We ran DFT-PBE on Heusler LuPd2In in No. 225 and found that its crystal density is 10.96 g/cm^3, its formation energy ΔEcp relative to the most competing phases is -51 meV/atom, its cohesive energy is 4.30 eV per atom and its density of states at the Fermi energy is 0.47 per eV per atom.